Task: estimate the HSE result for TlMnBr₃ (thallium manganese bromide) (space group Pnma) (wavelength: 193).
Answer: refractive index at 193 nm on HSE06's bands 2.36 and birefringence at 193 nm on HSE06's bands 0.085

Task: estimate the HSE result for wolframite-type ScNbO4 (space group P2/c) (wavelength: 193).
Answer: refractive index at 193 nm on HSE06's bands 2.81 and birefringence at 193 nm on HSE06's bands 0.444